Computed values

DD-PBE0 on HSE06 geometries gives an Au substitutional in silicon-I (charge 0, spin 1/2, about C1 symmetry, nucleus: Si with 4 Si at 2.35 to 2.36 Å, 5.96 Å from the atom with the most spin) (remark: not the lowest state that a search found; the ground state is unsure) a site spin magnetisation (Voronoi-cell integration) of 0.027 electrons.